DFT results

1. P-doped Σ9 (221)[1-10] symmetric tilt grain boundary of fcc Cu, solute swapped for a Cu atom 2.2 Å from the plane of the boundary, one per 0.77 nm² of boundary area: r2SCAN (remark: this method missed its lab check) segregation energy ΔE_seg from a bulk Cu substitutional site (negative if bound) -0.24 eV